r²SCAN run on monoclinic HfO2 (space group P21/c), N on O's site next to interstitial Cu, charge 0, on the O site with 4 Hf at 2.14 to 2.25 Å finished: QTAIM charge of a single O atom 2.9 Å away from the defect centre = -1.30 e, QTAIM charge of a single Hf atom 3.1 Å away from the defect centre = 2.63 e, QTAIM charge of a single O atom 3.3 Å away from the defect centre = -1.29 e, QTAIM charge of a single O atom 3.4 Å away from the defect centre = -1.35 e, QTAIM charge of a single O atom 3.5 Å away from the defect centre = -1.35 e, QTAIM charge of a single Hf atom 3.6 Å away from the defect centre = 2.62 e
r²SCAN run on monoclinic ZrO2 (space group P21/c), La on Zr's site next to Ti on Zr's site, charge -1, atom: O with 3 Zr at 2.04 to 2.13 Å, 2.8 Å from the defect finished: QTAIM atomic charge of O in the ground state = -1.31 e, Bader charge difference Δq of O (defective minus pristine crystal) = 0.05 e